DFT-HSE06 run on 4H-SiC, P_Si–Cl_C complex, 4H polytype, charge +1, spin 1/2, on the hexagonal site of C and the hexagonal site of Si, about Cs symmetry, nucleus: Cl with 3 Si at 2.20 to 2.46 Å, part of the defect, 2.46 Å from the atom with the most spin (remark: the isotropic part lacks core polarization; in a test radical the isotropic part was over 25% off the all-electron value) finished: principal ³⁵Cl hyperfine value (smallest in size) = 66.3 MHz, principal ³⁵Cl hyperfine value (middle in size) = 66.9 MHz, principal ³⁵Cl hyperfine value (largest in size) = 73.2 MHz